DFT results

Within GGA-PBEsol, Ge2PbPt3Ti3 (space group I-4m2) is found to have a Debye temperature from elastic constants of 291.3 K.
Within GGA-PBEsol, AlC4Hf2Nb (space group Pmmm) is found to have a Debye temperature from elastic constants of 616.0 K.
Within PET-OMAD-S (machine-learned potential), Ga2InP2Sb (space group Imm2) is found to have a Debye temperature from elastic constants of 276.9 K.
AlAuTi (space group I4mm) was studied in GGA-PBEsol, where its Debye temperature from elastic constants equals 337.4 K.
Within GGA-PBEsol, Y3PS2 (space group Immm) is found to have a Debye temperature from elastic constants of 424.0 K.
Within PET-OMAD-S (machine-learned potential), La3SnP4 (space group Pm-3m) is found to have a Debye temperature from elastic constants of 214.5 K.
CdMg2SeTe2 (space group I-4m2) was studied in GGA-PBEsol, where its Debye temperature from elastic constants equals 185.1 K.
Within GGA-PBEsol, CuTaZn2 (space group P4mm) is found to have a Debye temperature from elastic constants of 333.4 K.
Cu2MgS4Si (space group I-42m) was studied in GGA-PBEsol, where its Debye temperature from elastic constants equals 372.6 K.
Al3Rh (space group Pmmn) was studied in PET-OMat-S (machine-learned potential), where its Debye temperature from elastic constants equals 363.9 K.
BaPtSn2Tl (space group Imm2) was studied in GGA-PBEsol, where its Debye temperature from elastic constants equals 173.1 K.
Ba2InSr (space group P4/mmm) was studied in GGA-PBEsol, where its Debye temperature from elastic constants equals 137.0 K.
NiPt2W (space group I4/mmm) was studied in HISS, where its Debye temperature from elastic constants equals 373.6 K.
AuBeCuSe4Si (space group I-4) was studied in PET-OMAD-S (machine-learned potential), where its Debye temperature from elastic constants equals 263.1 K.
BaI6RbSrTl (space group R3) was studied in PET-OMAD-S+D3(BJ) (machine-learned potential) (remark: doubtful: it relaxed to a cell whose proportions differ from the given one's by over 8%), where its Debye temperature from elastic constants equals 70.24 K.
Within HISS, Ba3LaO4 (space group C2/m) is found to have a Debye temperature from elastic constants of 327.2 K.
Hf2CuIn (space group P4/mmm) was studied in HISS, where its Debye temperature from elastic constants equals 229.8 K.
Cd4S2SeTe (space group I-4) was studied in GGA-PBEsol, where its Debye temperature from elastic constants equals 190.6 K.
Within GGA-PBEsol, Ba3S2Se (space group P-3m1) is found to have a Debye temperature from elastic constants of 238.6 K.
Within GGA-PBEsol, Ca2SnSe3 (space group P-3m1) is found to have a Debye temperature from elastic constants of 290.9 K.
CGe7 (space group P3m1) was studied in GGA-PBEsol, where its Debye temperature from elastic constants equals 366.8 K.
Within GGA-PBEsol, La2O6PbTi (space group R-3) is found to have a Debye temperature from elastic constants of 330.8 K.
Within GGA-PBEsol, Hg2Mg2Te7Zn3 (space group R3m) is found to have a Debye temperature from elastic constants of 174.5 K.
Within PET-OMAD-S (machine-learned potential), In2S2SnTe3 (space group P1) is found to have a Debye temperature from elastic constants of 127.9 K.